First-principles data

Calculations on a Si atom (bonded to 4 O at 1.58 to 1.67 Å; 1.5 Å from the defect's centre; 0.4 Å into the amorphous SiO2 from the interface) at an O vacancy (charge +2; 0.3 Å into the orthorhombic Hf0.5Zr0.5O2 from the interface) in a stack of (100)-oriented orthorhombic Hf$_{0.5}$Zr$_{0.5}$O$_2$ on amorphous SiO$_2$ with HSE06 ΔSCF (remark: atoms' shifts narrowly missed their lab check; one small model of the interface; the alloy is an ordered stand-in; includes a wider rearrangement of the stack; atoms move off their sites; the defect has rebonded away from its first site; the frozen core made Si's shifts 12% too large in test molecules) yield a core-level Si 2p binding-energy shift (relative to the same atom without the defect) of 0.71 eV. With rev-vdW-DF2, we obtain for outward hopping of atomic N at the Rh(100) facet (1.7 N nm⁻², initial state: lowest-energy site 2.15–4.3 Å deep, final state: lowest-energy site ≤ 2.15 Å deep) an overall barrier (without zero-point energy) of 1.40 eV, a zero-point correction to the barrier of 0 eV and a rate prefactor (300 °C) of 5.7e+12 s⁻¹. With DFT-HSE06, we obtain for Gd on Ge's site in α-GeTe (R3m) (remark: this method missed its lab check) a highest stable charge of 1 e and a lowest stable charge of 0.00 e. Calculations on a surface O atom (bonded to H and 2 Hf; level with the surface's top heavy atom; one of 4 alike) of hydroxylated m-HfO$_2$(001) at a bridging OH coverage of 7.6 nm⁻² with r2SCAN ΔSCF on r2SCAN+rVV10 geometries (remark: its lab check passed, but had no case like this) yield a core-level O 1s binding energy (from the vacuum level, calibrated to one measured line) of 536.45 eV, a core-level O 1s binding-energy shift (relative to the substrate's own line) of 1.15 eV, an initial-state part of the O 1s shift (relative to the substrate's own line) of 0.00 eV and a final-state (screening) part of the O 1s shift (relative to the substrate's own line) of 1.15 eV. With LAK + Boltzmann transport, we obtain for hexagonal close-packed ruthenium (10-11) with a thin melt-quenched SiO$_2$ cap layer (layer areal density 40 atoms nm⁻², mean over 2 realizations, cleaved with the outermost plane 0.34 Å above the second, in-plane cell area 105 Å²) (remark: the same calculation in r2SCAN missed its lab check; a learned potential made the layer) a diffuseness 1 - p of electron scattering (share of drift momentum lost, 0 if specular) of 0.854, an added resistivity times thickness per surface of a thick film (averaged over current directions) of 7.68 μΩ cm nm, an added resistivity times thickness per surface of a thick film (current along [1-210]) of 7.50 μΩ cm nm and an added resistivity times thickness per surface of a thick film (current along [10-1-2]) of 7.85 μΩ cm nm. With rev-vdW-DF2//r2SCAN+rVV10, we obtain for the reaction Mo-[C5H13O2Si]* + MoO2Cl2 → Mo-MoOCl2(O[C5H13O2Si])* at a full inhibitor layer of trimethoxy(propyl)silane (bound by Si(nPr)(OMe)3 → SiC5H13O2* + CH2O* + ½ H2; 2.0 per nm²) on bare molybdenum(110) (1.54 nm² of surface per supercell) (remark: not checked against measurements) a reaction energy (from the separated reactants to the adsorbed products) of -1.77 eV. With DFT-PBEsol, we obtain for Si$_{Ni}$ in nickel a local moment on the solute of 0.0 μB and a change in the total moment from the defect of -2.9 μB. With r2SCAN+rVV10, we obtain for one Cr atom on free-standing monolayer 1H-WS2 with O in place of one S of the upper face (where it lands from below) (remark: this method missed its lab check) a height above the sheet's mid-plane of -3.24 Å. With r2SCAN+rVV10, we obtain for one NO molecule in amorphous hydrogenated silicon carbonitride (a-SiCN:H) containing 21 at.% hydrogen (Si$_{46}$N$_{32}$C$_{26}$H$_{28}$ model) (guest stationary in the most stable position of one cell, its centre 2.27 Å from the nearest atom of the empty glass, nearest guest–host pair N–H at 2.18 Å) (remark: the glass is a bond-switching model; the search can miss sites where the gas takes an electron or reacts; for the intact gas, which may also react with the glass; the gas is partly an ion, which semilocal DFT favours; another electronic state may be lower) a harmonic wavenumber of the guest with the glass held still (highest mode) of 1540 cm-1, a harmonic wavenumber of the guest with the glass held still (2nd highest mode) of 130 cm-1, a harmonic wavenumber of the guest with the glass held still (3rd highest mode) of 110 cm-1, a harmonic wavenumber of the guest with the glass held still (4th highest mode) of 90 cm-1, a harmonic wavenumber of the guest with the glass held still (5th highest mode) of 80 cm-1 and a harmonic wavenumber of the guest with the glass held still (6th highest mode) of 50 cm-1. With DFT-PBEsol, we obtain for anatase-phase TiO$_2$ (pseudomorphic (001) layer, biaxial strain ε$_∥$ = -1%, I41/amd, indexed on the ideal anatase cell with b ≥ a, one domain, constant-strain conditions at 0 K) (remark: the same calculation in r2SCAN+rVV10 missed its lab check) a permittivity between fields of ±1 MV/cm (normal to the film) of 29.5, a polarization induced by 1 MV/cm (normal to the film) of 2.52 μC/cm² and an energy density stored at 1 MV/cm (normal to the film) of 1.25 J/cm³. Calculations on the gas-phase dissociative ionization e⁻ + AlH2(SH) → AlH2⁺ + SH + 2 e⁻ with PBE0-D3(BJ)//ωB97X-D3(BJ) (remark: not checked against measurements) yield a thermochemical threshold energy at 0 K of 11.23 eV. With HSE06 ΔSCF on r2SCAN+rVV10 geometries, we obtain for an F atom (bonded to Ta, and to Al of the surface) of intact adsorbed TaF5 on amorphous Al2O3 with 7.2 OH per nm² (coverage 0.90 per nm²) (remark: not checked against measurements; one small patch, and a learned potential made the glass; the surface is metastable, as it has a lower form; a bond of the surface opens) a core-level F 1s binding-energy shift (relative to F bonded to Ta in gaseous TaF5, 1.88 Å from its heavy neighbour) of -2.38 eV. Calculations on O-substituted RuAl(100) (Al-terminated, one Al → O, site depth 2.8 Å) (relaxed O position: off-site) with rev-vdW-DF2 (remark: this method missed its lab check on pure metals) yield a substitution energy (O taken from gaseous H2O minus H2, Al returned to solid Al) of 4.51 eV and a segregation energy (from the like site 5.8 Å deep, negative if this site is favored) of -0.23 eV. Calculations on (cyclopentadienyl)tris(dimethylamido)hafnium adsorbed on a full inhibitor layer of 1-octanethiol (bound by OctSH → C8H17S* + ½ H2; 6.1 per nm²), less one molecule per cell, on bare Cu(111) (1.48 nm² cell) with r2SCAN+rVV10 yield a shortest distance from the molecule's H to an inhibitor's H of 2.11 Å, a height of the precursor's Hf above the undisturbed layer's top heavy atom of 3.2 Å and a net Bader charge of the adsorbed molecule of 0.01 e. With PBE0-D3(BJ)//ωB97X-D3(BJ), we obtain for electron-impact ion-pair formation from gas-phase VCl$_2$ giving VCl⁺ and Cl⁻ (remark: not checked against measurements) a thermochemical threshold energy at 0 K of 8.68 eV. Calculations on vacancy-mediated migration of Mn in ditantalum nitride (No. 162) (substitutional on the Ta site, paired with V_Ta) with optB86b-vdW on r2SCAN geometries (remark: the same calculation in r2SCAN missed its lab check) yield an activation energy of diffusion at a fixed vacancy concentration of 2.73 eV. With rev-vdW-DF2, we obtain for atomic H adsorbed on Co/Si-terminated CoSi(100) precovered with 3.8 CO per nm² (slab area 1.56 × 10⁻¹⁴ cm² per cell) a net Bader charge on the adsorbate of -0.17 e, a work function change on adsorption of 0.07 eV and a highest harmonic wavenumber of the adsorbate of 1882 cm-1. With HSE06 on r2SCAN geometries, we obtain for the perfect 0° (screw) dislocation in silicon carbide (No. 216) (slip vector 1/2⟨110⟩, dislocation line ∥ ⟨110⟩, minimum-energy core of those found, 15 Å between the two cores of the dipole) (remark: this method missed its lab check) a highest filled level above the bulk valence band (with a bulk gap of 2.23 eV) of 0.44 eV and a lowest empty level above the bulk valence band (with a bulk gap of 2.23 eV) of 2.32 eV. With ωB97M-V/SMD//B3LYP-D4, we obtain for the aqueous cleavage of the Si-Si bond of Si(SiH3)(NH2)(OH)-SiH3 (a cluster model of silicon with nitrogen) by water (in neat water with 3 additional explicit waters, associative route) (remark: this method missed its lab check; the change with temperature is unreliable) a Gibbs energy barrier at 80 °C (largest rise from the reactants or any minimum reached first) of 82.7 kJ/mol, a log10 of the Eyring rate per bond in s⁻¹ (80 °C, in pure water) of 0.6, a Gibbs energy barrier at 160 °C (largest rise from the reactants or any minimum reached first) of 97.4 kJ/mol and a log10 of the Eyring rate per bond in s⁻¹ (160 °C, in pure water) of 1.2. With rev-vdW-DF2//r2SCAN+rVV10, we obtain for the reaction O-H* + Ru(PhEt)(Et-chd) → O-Ru(PhEt)(Et-chd·H)* (Ru(PhEt)(Et-chd) = (1-ethyl-1,4-cyclohexadiene)(ethylbenzene)ruthenium) at a full inhibitor layer of acetic acid (bound by AcOH + OH* → C2H3O2* + H2O; 0.7 per nm²) on methylated amorphous SiO2 (a model of SiOCH), with 2.8 Si-CH3 and 1.4 OH per nm² (1.45 nm² cell) (remark: not checked against measurements; crowded by its periodic images; one patch of a glass that a learned potential made; the slab may have a lower form) an activation barrier (from the adsorbed state) of 1.90 eV. With transition-state theory on optB88-vdW//r2SCAN+rVV10, we obtain for the reaction Hf(NMe2)4 → Hf(NMe2)3* + NMe2* (Hf(NMe2)4 = tetrakis(dimethylamido)hafnium) at a full inhibitor layer of methanethiol (bound by MeSH → CH3S* + ½ H2; 6.3 per nm²) on bare ruthenium(0001) (A = 1.57 nm², P = 10 Pa) (remark: not checked against measurements; an unconfirmed saddle; the inhibitors move aside, over an unknown barrier; with estimated vibrations) a log10 of the rate constant of the reaction from the adsorbed state in s⁻¹ (250 °C) of -14.0. With r2SCAN ΔSCF on r2SCAN+rVV10 geometries, we obtain for an O atom (in C2H4O2; bonded to C, and to Si of the surface) of reacted acetic acid (inserted into a surface Si-Si bond) on Si(100)-(2×1), with one H on each dimer atom (coverage 0.85 per nm²) (remark: not checked against measurements; other products may be lower) a core-level O 1s binding-energy shift (relative to O bonded to C in gaseous AcOH) of -1.78 eV, an initial-state part of the O 1s shift (relative to O bonded to C in gaseous AcOH) of 0.83 eV and a final-state (screening) part of the O 1s shift (relative to O bonded to C in gaseous AcOH) of -2.61 eV. With r2SCAN+rVV10, we obtain for (Y, V)-codoped t-ZrO$_2$ (P42/nmc) with dopants on 3.12% and 3.12% of cation sites, respectively (zero external stress, random alloy modelled by one Zr$_{30}$YVO$_{64}$ SQS) (remark: not checked against measurements) a mean optical permittivity of 5.12. Calculations on an In atom (bonded to 5 O at 2.16 to 2.38 Å and 1 N at 2.21 Å; bonded to the added N; 1.0 Å into the amorphous InGaZnO4 from the interface) at an O vacancy with added NH (charge 0; 1.2 Å into the amorphous InGaZnO4 from the interface) in a stack of amorphous InGaZnO$_4$ with an amorphous Al$_2$O$_3$ overlayer with r2SCAN ΔSCF on HSE06 geometries (remark: atoms' shifts narrowly missed their lab check; one small model of the interface) yield a core-level In 3d binding-energy shift (relative to the same atom without the defect) of -0.12 eV.